First-principles data

1. GaSb3Se4Te2 in No. 160, +1.6% equibiaxial strain in (0001), other strain components zero: HSE06 calculated E_gap 0.37 eV
2. tetradymite-type Sb2SeTe2 in R-3m, at 4 GPa: r²SCAN+D3(BJ) a 4.113 Å, cell length c 28.85 Å, ρ_calc 6.809 g/cm³, mean nearest-neighbour distance 2.941 Å, minimum first-shell distance around Sb 2.939 Å, maximum distance from Sb to its first-shell neighbors 2.948 Å [experiment: Sb2SeTe2 (tetradymite type, R-3m) at ambient pressure: a = 4.188, c = 29.937 Å]
3. O3-NaTiO2: r²SCAN volume 10.5 Å^3/atom
4. VPt5 in No. 65: HSE06 (remark: without LO-TO splitting) highest phonon wavenumber at q = 0 (without LO–TO splitting) 235 cm-1